Relaxed structures from a DFT study of Ag on Al's site in InAlP2 (P-4m2)

They can include metastable forms and reference structures, such as a clean host or a free molecule. Learned potentials proposed many of the starting structures, and made any amorphous part.

A periodic cell (InAlP2), relaxed in r2SCAN:
{"group": "P-4m2", "cell": {"a": 4.016, "c": 5.694}, "sites": [["Al", "1d", 0, 0, 0.5], ["In", "1b", 0.5, 0.5, 0], ["P", "2g", 0, 0.5, 0.7276]]}

A periodic cell (1 Ag, 11 Al, 12 In and 24 P atoms, charge -2), relaxed in r2SCAN:
48
Lattice="-4.0164 -8.0328 -5.6938 4.0164 -8.0328 5.6938 -8.0328 4.0164 5.6938" pbc="T T T"
Al -6.04 -6.027 -2.896
Al -2.001 -10.039 -2.801
P -2.024 -12.067 -1.577
P -6.016 -4.037 -1.571
P -1.997 -8.112 -1.515
P -6.016 -8.022 -1.547
P -2.002 -3.936 -1.521
In -0.041 -16.029 0.019
In -4.012 -12.05 0.004
In -0.036 -12.086 0.015
In -3.971 -8.052 -0.01
In -0.027 -8.068 -0.007
In -8.027 -8.018 -0.001
In -7.996 -3.986 0.013
In -3.98 -3.982 -0.021
In -0.035 -3.97 -0.008
P -0.09 -14.058 1.519
P -4.012 -6.016 1.537
P 0 -6.017 1.519
P -7.935 -2.011 1.519
P -4.039 -10.052 1.576
P 0.004 -10.059 1.559
P -8.027 -6.022 1.563
P -3.982 -1.989 1.571
P 0.028 -1.985 1.569
Al -2.004 -10.058 2.842
Al -6.011 -6.03 2.849
Al -1.996 -6.019 2.817
Al 1.986 -6.025 2.832
Ag -10.04 -2.013 2.835
Al -6.004 -1.999 2.816
Al -1.975 -1.99 2.849
Al -6.037 -10.052 2.877
Al 1.989 -10.043 2.887
P -2.004 -8.023 4.107
P 1.989 -8.016 4.115
P -6.019 -4.014 4.138
P -2.004 -4.015 4.134
P -6.037 -12.053 4.17
P -6.029 -8.035 4.158
P -6.03 0.002 4.15
In -3.99 -8.071 5.708
In -0.006 -8.031 5.686
In -4.018 -4.026 5.694
P -4.039 -6.027 7.248
P -0.054 -6.024 7.25
P -4.02 -2.007 7.246
Al -2.044 -6.02 8.556

A periodic cell (1 Ag, 11 Al, 12 In and 24 P atoms), relaxed in r2SCAN:
48
Lattice="-4.0164 -8.0328 -5.6938 4.0164 -8.0328 5.6938 -8.0328 4.0164 5.6938" pbc="T T T"
In -4.026 -8.01 -5.642
Al -6.147 -6.023 -2.817
P -2.018 -8.158 -1.638
P -6.046 -8.051 -1.563
P -2.034 -3.886 -1.633
P -2.009 -12.094 -1.536
P -6.069 -4.008 -1.541
In -4.002 -8.04 -0.062
In -4.013 -4.021 -0.052
In -0.007 -12.054 0.048
In -8.017 -8.044 0.021
In -8.025 -4.008 0.084
P -4.033 -10.033 1.542
P -0.027 -10.001 1.539
P -4.001 -6.035 1.508
P -0.01 -6.03 1.499
P -3.948 -2.011 1.515
P 0.022 -2.039 1.531
P -0.157 -14.045 1.624
P -7.998 -6.055 1.577
P -7.889 -2.002 1.63
Al -2.031 -10.038 2.844
Al 1.981 -9.935 2.828
Al -10.027 -6.128 2.824
Al -2.005 -6.034 2.818
Ag -10.046 -2.006 2.801
Al -1.971 -2.017 2.829
Al -6.02 -10.033 2.88
Al -5.985 -6.046 2.857
Al -5.898 -2.009 2.859
P -2.028 -8.034 4.141
P -5.977 -4.026 4.135
P -2.002 -4.026 4.115
P -6.021 -12.026 4.205
P -6.015 -8.04 4.195
P 2.004 -7.981 4.157
P -5.996 0 4.15
In -8.042 -4.017 5.612
In -8.064 0.001 5.62
In -0.014 -8.017 5.686
In -3.983 -4.013 5.703
In -0.013 -4.018 5.696
In -4.007 -8.028 5.764
P -0.078 -6.017 7.248
P -4.026 -5.992 7.271
P -4.008 -2.01 7.267
Al -6.038 -2.007 8.515
Al -2.04 -6.003 8.59

A periodic cell (1 Ag, 11 Al, 12 In and 24 P atoms, atomic moments summing to 1.1 μB), relaxed in r2SCAN:
48
Lattice="-4.0164 -8.0328 -5.6938 4.0164 -8.0328 5.6938 -8.0328 4.0164 5.6938" pbc="T T T"
Al -6.12 -6.028 -2.845
P -2.019 -12.062 -1.554
P -6.042 -8.041 -1.557
P -6.049 -4.016 -1.56
P -2.016 -8.103 -1.535
P -2.011 -3.943 -1.541
In -0.014 -12.067 0.008
In -8.022 -8.03 0.022
In -4.027 -8.038 -0.015
In -8.02 -3.994 0.043
In -4.03 -4.027 -0.02
P -0.024 -10.041 1.54
P -4.01 -6.031 1.54
P 0.001 -6.026 1.532
P -3.955 -2.009 1.53
P 0.017 -2.007 1.542
P -0.148 -14.056 1.569
P -4.036 -10.045 1.554
P -8.007 -6.025 1.571
P -7.892 -1.991 1.582
Ag -10.05 -2.009 2.726
Al -2.028 -10.043 2.843
Al -10.027 -6.051 2.825
Al -2.003 -6.027 2.833
Al -5.928 -2.003 2.848
Al -1.977 -2.013 2.843
Al -6.026 -10.038 2.878
Al -6 -6.032 2.865
P -2.012 -8.033 4.125
P 1.992 -8.024 4.133
P -5.992 -4.016 4.143
P -2.004 -4.021 4.129
P -6.025 -12.034 4.184
P -6.015 -8.036 4.176
P -6 0.001 4.151
In -3.993 -8.032 5.723
In -0.014 -8.026 5.689
In 3.992 -8.013 5.703
In -8.022 -4.015 5.66
In -3.996 -4.012 5.703
In -0.01 -4.02 5.696
In -8.028 0.003 5.668
P -0.071 -6.021 7.244
P -4.023 -6.009 7.26
P -4.008 -2.007 7.264
Al -6.043 -5.998 8.51
Al -6.03 -2.011 8.52
Al -2.037 -6.011 8.577

A periodic cell (1 Ag, 11 Al, 12 In and 24 P atoms, charge +2), relaxed in r2SCAN with forces of up to 0.13 eV/Å left:
48
Lattice="-4.0164 -8.0328 -5.6938 4.0164 -8.0328 5.6938 -8.0328 4.0164 5.6938" pbc="T T T"
Ag -3.675 -5.104 -3.015
Al -6.217 -6.018 -2.836
P -1.975 -8.056 -1.678
P -6.033 -8.006 -1.601
P -5.877 -4.001 -1.634
P -2.041 -12.079 -1.531
P -2.042 -3.909 -1.496
In -4.026 -7.951 -0.067
In -0.046 -12.004 0.012
In -7.942 -4.13 -0.05
In -0.031 -4.061 0.018
In -3.949 -3.933 0.129
P -4.015 -9.974 1.485
P -8.019 -6.085 1.541
P -0.001 -10.001 1.598
P -4.033 -6.026 1.562
P -0.02 -6.049 1.598
P -8.083 -2.117 1.555
P -0.042 -2.03 1.604
P -4.114 -1.932 1.613
P -10.081 -2.875 2.127
Al -6.016 -10.025 2.798
Al -2.045 -9.987 2.821
Al -10.034 -6.1 2.816
Al -6.045 -6.059 2.868
Al -2.045 -6.043 2.875
Al -2.088 -2 2.855
Al 2.009 -9.964 2.956
Al -6.074 -2.028 2.95
P -5.914 -12.056 4.063
P -2.052 -4.01 4.122
P -6.059 -8.085 4.18
P -2.053 -8.042 4.185
P 2.068 -7.948 4.245
P -6.01 -4.056 4.158
P -6.055 -0.003 4.173
In -7.851 3.827 5.631
In -4.074 -8.041 5.737
In -0.015 -8.022 5.692
In -4.01 -4.051 5.724
In -7.999 -3.978 5.671
In -0.06 -3.965 5.664
In -4.024 -0.042 5.682
P -0.071 -5.986 7.187
P -4.019 -2.028 7.242
P -4.058 -6.04 7.284
Al -2.039 -6.066 8.527
Al -6.013 -2.009 8.546

A periodic cell (1 Ag, 11 Al, 12 In and 24 P atoms, charge +2, atomic moments summing to 1 μB), relaxed in r2SCAN with forces of up to 0.17 eV/Å left:
48
Lattice="-4.0164 -8.0328 -5.6938 4.0164 -8.0328 5.6938 -8.0328 4.0164 5.6938" pbc="T T T"
Ag -3.821 -4.971 -3.049
Al -6.327 -6.032 -2.786
P -2.048 -12.087 -1.563
P -1.931 -8.115 -1.641
P -6.022 -8.027 -1.612
P -5.927 -4.012 -1.621
P -2.039 -3.89 -1.484
In -0.043 -12.053 -0.051
In -4 -7.973 -0.083
In -7.988 -4.148 -0.05
In -0.008 -4.03 0.016
In -11.886 -3.952 0.087
In -3.986 -3.973 0.118
P -4.011 -9.994 1.474
P -8.011 -6.106 1.524
P -4.025 -6.05 1.546
P 0.013 -10.048 1.595
P -0.017 -6.051 1.571
P -8.049 -2.148 1.556
P -4.087 -1.951 1.589
P -0.016 -1.986 1.574
P -10.032 -2.647 2.387
Al -6.007 -10.041 2.793
Al -2.043 -10.002 2.81
Al -10.023 -6.118 2.796
Al -6.031 -6.073 2.847
Al -2.051 -2.018 2.827
Al 2.032 -9.949 2.946
Al -2.034 -6.056 2.859
Al -6.041 -2.047 2.934
P -5.964 -12.041 4.1
P -5.994 -4.074 4.14
P -2.033 -4.024 4.101
P -6.037 -8.087 4.152
P -2.052 -8.055 4.173
P -6.048 -0.021 4.156
P 2.071 -7.944 4.253
In -4.072 -8.07 5.739
In -0.018 -8.022 5.682
In -3.993 -4.066 5.699
In -7.961 -4.017 5.688
In -0.048 -3.976 5.651
In -4.019 -0.07 5.674
P -0.125 -5.986 7.19
P -4.012 -2.052 7.23
P -4.06 -6.053 7.265
Al -6.018 -2.025 8.531
Al -2.08 -6.053 8.559

A periodic cell (1 Ag, 11 Al, 12 In and 24 P atoms, charge +4), relaxed in r2SCAN with forces of up to 0.15 eV/Å left:
48
Lattice="-4.0164 -8.0328 -5.6938 4.0164 -8.0328 5.6938 -8.0328 4.0164 5.6938" pbc="T T T"
Al -6.533 -5.999 -2.603
P -1.871 -8.17 -1.701
P -2.081 -12.099 -1.623
P -6.054 -8.027 -1.62
P -6.061 -3.972 -1.591
P -2.097 -3.55 -1.281
Ag -2.379 -5.852 -1.025
In -4.071 -8.063 -0.086
In -8.079 -4.085 -0.035
In 0.017 -3.931 0.074
In -4.207 -3.835 0.117
P -3.974 -6.013 1.445
P -0.062 -10.081 1.522
P -4.04 -10.03 1.459
P -8.023 -6.081 1.49
P -0.03 -6.029 1.509
P -8.049 -2.087 1.585
P -4.138 -1.884 1.628
P -0.042 -1.885 1.592
P -10.005 -2.546 2.401
Al -6.064 -10.045 2.73
Al -10.041 -6.164 2.706
Al -2.09 -10.013 2.789
Al -6.004 -6.047 2.755
Al -2.023 -6.047 2.829
Al -2.097 -2.01 2.808
Al -6.069 -2.014 2.968
P -5.998 -12.04 4.041
P -5.981 -8.069 4.045
P -2.062 -8.057 4.119
P 1.927 -7.983 4.091
P -5.979 -4.08 4.09
P -2.02 -4.019 4.056
P -6.092 0.027 4.152
In -8.035 -7.687 5.345
In -3.984 -4.076 5.63
In -0.058 -3.984 5.627
In -4.061 -8.069 5.69
In -0.062 -8.032 5.654
In -7.915 -4.024 5.674
In -4.056 -0.064 5.652
P -0.117 -5.996 7.149
P -4.067 -6.056 7.199
P -4.036 -2.065 7.165
Al -6.063 -5.939 8.431
Al -6.021 -2.022 8.445
Al -2.087 -6.054 8.487
In -4.022 -4.302 11.087

A periodic cell (1 Ag, 11 Al, 12 In and 24 P atoms, charge -1, atomic moments summing to 0.6 μB), relaxed in r2SCAN:
48
Lattice="-4.0164 -8.0328 -5.6938 4.0164 -8.0328 5.6938 -8.0328 4.0164 5.6938" pbc="T T T"
In -4.04 -8.002 -5.655
Al -6.101 -6.024 -2.857
P -2.014 -12.082 -1.554
P -2.009 -8.145 -1.577
P -6.033 -8.036 -1.559
P -6.045 -4.022 -1.555
P -2.018 -3.902 -1.579
In -0.02 -12.069 0.036
In -8.021 -8.036 0.009
In -3.992 -8.046 -0.038
In -8.013 -3.997 0.049
In -3.997 -4.001 -0.039
In -0.035 -3.996 -0.044
P -0.014 -10.025 1.547
P -4.005 -6.026 1.519
P -0.005 -6.023 1.509
P -3.962 -2.002 1.542
P 0.025 -2.014 1.547
P -0.129 -14.052 1.574
P -4.036 -10.04 1.559
P -8.011 -6.041 1.566
P -7.902 -2.007 1.575
Al -2.019 -10.047 2.845
Al -2.001 -6.027 2.818
Al 1.991 -6.024 2.827
Ag -10.039 -2.009 2.821
Al -5.944 -2.003 2.84
Al -1.972 -2.007 2.839
Al -6.029 -10.042 2.879
Al 1.982 -9.981 2.858
Al -10.029 -6.082 2.852
Al -5.997 -6.04 2.851
P -2.018 -8.028 4.126
P 1.999 -7.993 4.14
P -5.995 -4.022 4.135
P -2.001 -4.022 4.126
P -6.031 -12.039 4.187
P -6.022 -8.037 4.179
P -6.011 0.001 4.151
In -8.048 -4.031 5.645
In -3.998 -8.048 5.74
In -0.011 -8.025 5.688
In -4 -4.019 5.698
In -0.002 -4.016 5.697
P -0.071 -6.02 7.248
P -4.036 -6.008 7.261
P -4.013 -2.011 7.257
Al -2.045 -6.012 8.573

A periodic cell (1 Ag, 11 Al, 12 In and 24 P atoms, charge +1, atomic moments summing to 0.6 μB), relaxed in r2SCAN:
48
Lattice="-4.0164 -8.0328 -5.6938 4.0164 -8.0328 5.6938 -8.0328 4.0164 5.6938" pbc="T T T"
In -4.027 -8.031 -5.668
Al -6.166 -6.029 -2.806
P -6.051 -8.057 -1.559
P -2.022 -8.117 -1.606
P -2.032 -3.937 -1.604
P -2.021 -12.081 -1.532
P -6.065 -4.01 -1.541
In -0.007 -12.052 0.023
In -8.018 -8.048 0.033
In -4.026 -8.036 -0.043
In -4.032 -4.038 -0.03
In -8.027 -4.017 0.077
P -4.031 -10.039 1.544
P -0.033 -10.019 1.542
P -4.005 -6.043 1.525
P -0.006 -6.038 1.526
P -3.945 -2.017 1.515
P 0.012 -2.039 1.535
P -0.172 -14.054 1.625
P -7.995 -6.049 1.585
P -7.872 -2.002 1.641
Ag -10.049 -2.013 2.687
Al -2.039 -10.041 2.849
Al -10.026 -6.103 2.804
Al -2.011 -6.039 2.834
Al -1.979 -2.027 2.84
Al -6.018 -10.034 2.882
Al -5.986 -6.047 2.868
Al -5.88 -2.012 2.878
P -2.024 -8.043 4.142
P -5.975 -4.031 4.147
P -2.005 -4.032 4.122
P -6.016 -12.027 4.203
P -6.012 -8.044 4.199
P 1.995 -8.01 4.157
P -5.992 -0.002 4.16
In -8.025 -4.01 5.623
In -8.045 -0.021 5.634
In -0.02 -8.025 5.692
In -3.98 -4.013 5.713
In -0.023 -4.024 5.703
In -4.002 -8.019 5.751
P -0.082 -6.023 7.247
P -4.019 -6.002 7.278
P -4.005 -2.013 7.28
Al -6.046 -5.957 8.499
Al -6.031 -2.015 8.516
Al -2.035 -6.009 8.598

A periodic cell (1 Ag, 11 Al, 12 In and 24 P atoms, charge +1, atomic moments summing to 1.7 μB), relaxed in r2SCAN:
48
Lattice="-4.0164 -8.0328 -5.6938 4.0164 -8.0328 5.6938 -8.0328 4.0164 5.6938" pbc="T T T"
Al -6.071 -6.024 -2.827
P -2.024 -12.064 -1.554
P -6.038 -8.039 -1.557
P -6.029 -4.01 -1.556
P -2.025 -8.122 -1.54
P -2.016 -3.924 -1.542
In -8.026 -8.039 0.02
In -4.038 -8.037 0.006
In -8.029 -4.029 0.018
In -4.033 -4.018 0.009
P -0.092 -14.049 1.529
P -0.019 -10.042 1.545
P -4.009 -6.028 1.544
P -0.006 -6.026 1.54
P -7.935 -2.002 1.538
P -3.999 -2 1.544
P -4.025 -10.047 1.556
P -8.016 -6.032 1.562
P -0.01 -2.002 1.55
Al -2.023 -10.037 2.846
Al -10.037 -6.065 2.813
Al -2.008 -6.026 2.842
Ag -10.043 -2.01 2.832
Al -6.025 -10.039 2.861
Al -6.008 -6.029 2.853
Al -5.973 -2.01 2.881
Al -2.003 -2.012 2.856
P -2.006 -8.034 4.135
P 1.997 -8.018 4.141
P -6.01 -4.025 4.145
P -2.011 -4.021 4.132
P -6.015 -12.045 4.155
P -6.013 -8.033 4.153
P -6.011 0.002 4.151
In -8.034 -8.02 5.672
In -4.008 -8.01 5.704
In -0.008 -8.024 5.697
In -8.025 -4.015 5.674
In -4.002 -4.01 5.7
In -0.012 -4.014 5.695
In -8.026 0.002 5.683
P -0.023 -6.018 7.241
P -4.006 -6.009 7.255
P -4.011 -2.011 7.26
Al -6.029 -5.982 8.502
Al -6.029 -2.009 8.515
Al -2.01 -6.022 8.563
In -4.015 -4.023 11.373

A periodic cell (1 Ag, 11 Al, 12 In and 24 P atoms, charge +3, atomic moments summing to 0.5 μB), relaxed in r2SCAN with forces of up to 0.13 eV/Å left:
48
Lattice="-4.0164 -8.0328 -5.6938 4.0164 -8.0328 5.6938 -8.0328 4.0164 5.6938" pbc="T T T"
Ag -3.747 -4.954 -2.939
Al -6.393 -6.041 -2.712
P -1.98 -8.065 -1.693
P -6.036 -8.043 -1.604
P -5.887 -4.015 -1.643
P -2.042 -12.082 -1.543
P -2.023 -3.846 -1.438
In -4.014 -7.974 -0.089
In -7.971 -4.158 -0.04
In 0.02 -4.09 0.035
In -3.979 -3.973 0.151
P -4.015 -9.99 1.472
P -8.016 -6.12 1.523
P -4.014 -6.06 1.544
P -8.111 -2.141 1.544
P 0.006 -10.014 1.61
P -0.002 -6.075 1.608
P -0.03 -2.054 1.6
P -4.12 -1.952 1.6
P -10.132 -2.689 2.247
Al -6.017 -10.053 2.775
Al -2.063 -9.996 2.81
Al -10.027 -6.11 2.798
Al -6.023 -6.071 2.825
Al -2.089 -2.031 2.834
Al 2.047 -9.939 2.936
Al -2.034 -6.064 2.871
Al -6.086 -2.058 2.935
P -5.906 -12.078 4.052
P -6.005 -8.092 4.129
P -6.009 -4.086 4.133
P -2.041 -4.031 4.106
P -6.05 -0.032 4.148
P -2.039 -8.063 4.179
P 2.098 -7.951 4.268
In -8.028 -7.784 5.538
In -7.814 3.813 5.648
In -4.056 -8.07 5.733
In -0.003 -8.047 5.681
In -4.007 -4.075 5.691
In -7.989 -3.974 5.652
In -0.061 -3.97 5.658
In -4.033 -0.087 5.675
P -0.102 -6.003 7.164
P -4.014 -2.065 7.226
P -4.056 -6.06 7.255
Al -2.059 -6.088 8.518
Al -5.986 -2.029 8.545

A periodic cell (1 Ag, 23 Al, 24 In and 48 P atoms, charge -2), relaxed in r2SCAN:
96
Lattice="0 8.0328 11.3876 8.0328 -12.0491 0 8.0328 12.0491 0" pbc="T T T"
In 7.998 -8.066 0.018
In 4.015 -4.007 0.001
In 8.025 -4.024 0.007
In 12.053 -4.028 0.008
In 4.038 0.03 0.028
In 12.054 0.008 0
In 16.038 0.03 0.029
In 4.042 3.984 0.02
In 8.027 8.042 0.004
P 7.945 -10.039 1.521
P 4.099 2.007 1.52
P 8.059 2.011 1.545
P 12.014 2.012 1.546
P 8.029 6.016 1.543
P 12.046 6.017 1.54
P 8.031 -6.021 1.553
P 4.006 -2.016 1.558
P 8.029 -2.002 1.55
P 12.043 -2.005 1.55
P 4.004 6.026 1.556
P 8.035 10.033 1.56
Al 6.023 -6.035 2.847
Ag 2.008 2.006 2.839
Al 6.027 2.008 2.801
Al 10.035 2.004 2.839
Al 14.045 2.008 2.799
Al 6.013 6.016 2.845
Al 10.036 5.99 2.842
Al 10.032 -5.993 2.892
Al 6.013 -2.002 2.851
Al 10.035 -1.978 2.854
Al 6.025 10.047 2.85
Al 10.035 10.011 2.897
P 6.022 -4.02 4.144
P 6.016 0.005 4.141
P 14.062 0.005 4.139
P 6.015 4.011 4.137
P 10.037 3.995 4.142
P 14.06 4.009 4.139
P 6.021 8.03 4.144
P 10.038 7.971 4.145
P 10.038 -3.961 4.154
P 10.039 0.016 4.158
P 2.005 4.115 4.152
P 10.039 11.953 4.162
In 8.03 -4.018 5.708
In 3.971 -0.026 5.674
In 8.012 -0.005 5.695
In 12.067 -0.004 5.694
In 8.017 4.01 5.679
In 12.056 4.013 5.68
In 0.044 4.056 5.667
In 3.966 4.054 5.666
In 4.012 8.031 5.708
In 8.033 8.03 5.699
In 12.042 8.031 5.699
In 8.073 12.024 5.674
P 4.003 2.017 7.206
P 8.029 2.009 7.245
P 12.046 2.011 7.244
P 8.031 6.008 7.242
P 12.04 6.012 7.244
P 8.036 14.071 7.207
P 8.021 -6.012 7.274
P 8.032 -2.007 7.257
P 4.018 6.035 7.273
P 4.007 10.044 7.256
P 8.019 10.025 7.259
P 12.053 10.025 7.262
Al 6.016 -2.019 8.549
Al 5.994 2.01 8.512
Al 6.026 6.028 8.543
Al 10.034 6.017 8.542
Al 14.043 6.029 8.544
Al 6.021 10.031 8.547
Al 10.034 10.034 8.54
Al 6.044 14.061 8.513
Al 10.035 14.062 8.512
Al 10.035 -2.007 8.571
Al 10.036 1.993 8.551
Al 2.002 6.046 8.565
P 6.014 0.014 9.802
P 2.004 4.012 9.835
P 6.024 4.011 9.825
P 10.039 4.01 9.84
P 14.054 4.013 9.826
P 6.03 8.019 9.826
P 10.039 8.024 9.839
P 14.045 8.018 9.83
P 6.026 12.063 9.802
P 10.036 12.054 9.825
P 10.038 0.003 9.861
P 2.005 8.039 9.87
In 8.021 8.042 11.386
In 8.018 12.043 11.371
In 12.054 12.042 11.37

A periodic cell (24 Al, 24 In and 48 P atoms), relaxed in r2SCAN:
96
Lattice="0 8.0328 11.3876 8.0328 -12.0491 0 8.0328 12.0491 0" pbc="T T T"
In 8.033 -8.033 0
In 4.016 -4.016 0
In 8.033 -4.016 0
In 12.049 -4.016 0
In 0 0 0
In 4.016 0 0
In 8.033 0 0
In 12.049 0 0
In 4.016 4.016 0
In 8.033 4.016 0
In 12.049 4.016 0
In 8.033 8.033 0
P 8.033 -10.041 1.551
P 8.033 -6.025 1.551
P 4.016 -2.008 1.551
P 8.033 -2.008 1.551
P 12.049 -2.008 1.551
P 4.016 2.008 1.551
P 8.033 2.008 1.551
P 12.049 2.008 1.551
P 4.016 6.025 1.551
P 8.033 6.025 1.551
P 12.049 6.025 1.551
P 8.033 10.041 1.551
Al 6.025 -6.025 2.847
Al 10.041 -6.025 2.847
Al 6.025 -2.008 2.847
Al 10.041 -2.008 2.847
Al 2.008 2.008 2.847
Al 6.025 2.008 2.847
Al 10.041 2.008 2.847
Al 14.057 2.008 2.847
Al 6.025 6.025 2.847
Al 10.041 6.025 2.847
Al 6.025 10.041 2.847
Al 10.041 10.041 2.847
P 6.025 -4.016 4.143
P 10.041 -4.016 4.143
P 2.008 0 4.143
P 6.025 0 4.143
P 10.041 0 4.143
P 14.057 0 4.143
P 2.008 4.016 4.143
P 6.025 4.016 4.143
P 10.041 4.016 4.143
P 14.057 4.016 4.143
P 6.025 8.033 4.143
P 10.041 8.033 4.143
In 8.033 -4.016 5.694
In 4.016 0 5.694
In 8.033 0 5.694
In 12.049 0 5.694
In 0 4.016 5.694
In 4.016 4.016 5.694
In 8.033 4.016 5.694
In 12.049 4.016 5.694
In 4.016 8.033 5.694
In 8.033 8.033 5.694
In 12.049 8.033 5.694
In 8.033 12.049 5.694
P 8.033 -6.025 7.245
P 8.033 -2.008 7.245
P 4.016 2.008 7.245
P 8.033 2.008 7.245
P 12.049 2.008 7.245
P 4.016 6.025 7.245
P 8.033 6.025 7.245
P 12.049 6.025 7.245
P 4.016 10.041 7.245
P 8.033 10.041 7.245
P 12.049 10.041 7.245
P 8.033 14.057 7.245
Al 6.025 -2.008 8.541
Al 10.041 -2.008 8.541
Al 6.025 2.008 8.541
Al 10.041 2.008 8.541
Al 2.008 6.025 8.541
Al 6.025 6.025 8.541
Al 10.041 6.025 8.541
Al 14.057 6.025 8.541
Al 6.025 10.041 8.541
Al 10.041 10.041 8.541
Al 6.025 14.057 8.541
Al 10.041 14.057 8.541
P 6.025 0 9.836
P 10.041 0 9.836
P 2.008 4.016 9.836
P 6.025 4.016 9.836
P 10.041 4.016 9.836
P 14.057 4.016 9.836
P 2.008 8.033 9.836
P 6.025 8.033 9.836
P 10.041 8.033 9.836
P 14.057 8.033 9.836
P 6.025 12.049 9.836
P 10.041 12.049 9.836

A periodic cell (1 Ag, 23 Al, 24 In and 48 P atoms, atomic moments summing to 1.1 μB), relaxed in r2SCAN:
96
Lattice="0 8.0328 11.3876 8.0328 -12.0491 0 8.0328 12.0491 0" pbc="T T T"
In 8.022 -8.052 0.018
In 4.031 0.017 0.023
In 16.052 0.012 0.015
In 4.043 4 0.011
P 8.029 -6.024 1.546
P 4.021 -2.014 1.549
P 8.034 -2.005 1.541
P 12.05 -2.01 1.541
P 8.077 2.013 1.535
P 12.008 2.01 1.537
P 4.025 6.025 1.544
P 8.034 6.021 1.541
P 12.051 6.023 1.543
P 8.027 10.034 1.544
P 7.906 -10.048 1.564
P 4.142 2.015 1.562
Ag 2.006 2.011 2.743
Al 6.021 -6.026 2.847
Al 10.044 -5.989 2.83
Al 6.028 -2.007 2.847
Al 10.04 -1.993 2.836
Al 6.093 2.012 2.834
Al 10.04 2.006 2.847
Al 13.987 2.004 2.841
Al 6.03 6.026 2.845
Al 10.04 6.01 2.835
Al 6.021 10.041 2.845
Al 10.038 10.011 2.835
P 6.03 -4.017 4.141
P 10.046 -3.991 4.142
P 6.043 0.002 4.138
P 10.045 0.001 4.146
P 14.046 -0.005 4.143
P 6.043 4.02 4.141
P 10.043 4.011 4.141
P 14.045 4.016 4.14
P 2.015 4.1 4.147
P 6.025 8.033 4.143
P 10.041 8.008 4.141
P 10.035 11.971 4.151
In 8.043 -8.024 5.66
In 8.038 -4.014 5.693
In 4.014 0.007 5.658
In 8.038 -0.007 5.699
In 12.05 -0.008 5.701
In 4.017 4.027 5.666
In 8.041 4.014 5.697
In 12.046 4.012 5.696
In 4.018 8.039 5.695
In 8.034 8.03 5.69
In 12.05 8.03 5.686
In 8.036 12.047 5.671
P 8.034 -6.021 7.245
P 8.039 -2.012 7.25
P 4.018 2.012 7.22
P 8.038 2.003 7.249
P 12.047 2.003 7.248
P 4.017 6.033 7.249
P 8.036 6.02 7.244
P 12.046 6.021 7.24
P 8.029 10.035 7.24
P 12.052 10.04 7.231
P 8.038 14.068 7.219
P 4.012 10.04 7.255
Al 6.025 -2.005 8.535
Al 6.02 2.01 8.529
Al 2.008 6.032 8.548
Al 6.026 6.024 8.539
Al 10.041 6.025 8.537
Al 14.054 6.021 8.533
Al 6.024 10.038 8.54
Al 10.041 10.045 8.526
Al 6.034 14.058 8.523
Al 10.042 14.063 8.52
Al 10.04 -2.012 8.558
Al 10.042 1.996 8.553
P 6.023 0.003 9.825
P 2.011 4.017 9.829
P 6.027 4.014 9.828
P 10.044 4.015 9.834
P 14.06 4.013 9.824
P 6.026 8.03 9.831
P 10.044 8.034 9.825
P 14.054 8.031 9.823
P 6.035 12.055 9.816
P 10.045 12.056 9.816
P 10.046 -0.01 9.863
P 2.011 8.038 9.864
In 4.019 4.017 11.38
In 8.032 4.016 11.38
In 12.056 4.014 11.379
In 8.035 8.039 11.377
In 12.048 8.036 11.38
In 8.038 12.05 11.371
In 12.047 12.05 11.376
In 8.033 16.063 11.377

A periodic cell (1 Ag, 23 Al, 24 In and 48 P atoms, charge -1, atomic moments summing to 0.6 μB), relaxed in r2SCAN:
96
Lattice="0 8.0328 11.3876 8.0328 -12.0491 0 8.0328 12.0491 0" pbc="T T T"
In 8.017 -8.049 0.04
In 4.035 0.019 0.048
In 4.043 3.998 0.04
In 8.027 12.069 0.051
P 8.034 -2 1.544
P 12.05 -2.004 1.544
P 8.078 2.013 1.539
P 12.01 2.013 1.541
P 8.035 6.016 1.545
P 12.048 6.018 1.546
P 7.916 -10.036 1.571
P 8.029 -6.007 1.555
P 4.017 -2.029 1.557
P 4.134 2.011 1.567
P 4.019 6.039 1.556
P 8.033 10.02 1.556
Al 10.041 -1.974 2.843
Ag 2.01 2.013 2.834
Al 6.083 2.009 2.831
Al 13.998 2.008 2.839
Al 10.04 5.989 2.845
Al 6.023 10.041 2.85
Al 6.02 -6.025 2.851
Al 10.039 -5.948 2.864
Al 6.026 -2.008 2.85
Al 10.042 2.006 2.852
Al 6.026 6.025 2.85
Al 10.041 9.969 2.87
P 6.041 0 4.143
P 14.05 -0.003 4.146
P 6.039 4.018 4.143
P 14.046 4.018 4.147
P 2.007 4.141 4.117
P 10.04 11.933 4.119
P 6.028 -4.016 4.151
P 10.044 -3.949 4.155
P 10.046 0.012 4.154
P 10.044 3.999 4.151
P 6.026 8.033 4.151
P 10.042 7.966 4.154
In 3.991 -0.013 5.65
In 8.062 -8.006 5.654
In 8.037 -4.01 5.707
In 8.034 -0.007 5.704
In 12.057 -0.008 5.706
In 3.99 4.037 5.651
In 8.034 4.013 5.7
In 12.05 4.015 5.703
In 4.016 8.041 5.708
In 8.035 8.03 5.704
In 12.05 8.03 5.701
In 8.063 12.034 5.658
P 4.009 2.011 7.199
P 8.027 10.037 7.25
P 12.057 10.04 7.246
P 8.041 14.068 7.201
P 8.035 -6.017 7.258
P 8.041 -2.006 7.264
P 8.037 2.004 7.253
P 12.047 2.005 7.253
P 4.014 6.03 7.252
P 8.034 6.016 7.252
P 12.049 6.02 7.254
P 4.01 10.044 7.267
Al 6.026 -2.007 8.549
Al 6.006 2.008 8.519
Al 6.02 6.027 8.541
Al 10.04 6.024 8.546
Al 14.06 6.03 8.545
Al 10.041 10.042 8.532
Al 6.044 14.057 8.518
Al 10.041 14.062 8.508
Al 10.04 -2.009 8.581
Al 10.041 1.993 8.563
Al 2.009 6.039 8.56
Al 6.026 10.036 8.55
P 6.025 0.01 9.825
P 2.01 4.011 9.829
P 6.023 4.013 9.823
P 10.044 4.014 9.839
P 14.063 4.013 9.823
P 6.021 8.025 9.838
P 10.044 8.034 9.834
P 14.066 8.033 9.84
P 6.029 12.058 9.82
P 10.043 12.058 9.818
P 10.045 -0.003 9.878
P 2.013 8.036 9.881
In 4.018 4.014 11.383
In 8.026 4.018 11.384
In 12.06 4.013 11.385
In 8.03 8.041 11.381
In 12.055 8.039 11.384
In 8.034 12.049 11.373
In 12.05 12.049 11.375
In 8.034 16.062 11.383
